Simulation summary

crystal; system; theory; nearest-neighbour Cr–O distance, charge state +3 [Å]; off-centre displacement of the Cr atom at charge +3 [Å]; nearest-neighbour Cr–O distance, charge state +2 [Å]; off-centre displacement of the Cr atom at charge +2 [Å]; nearest-neighbour Cr–O distance, charge state 0 [Å]; off-centre displacement of the Cr atom at charge 0 [Å]
YAG (yttrium aluminum garnet); Cr_Y center; DD-RSH-CAM; 1.89; 0.60; 1.88; 0.62; 1.97; 0.58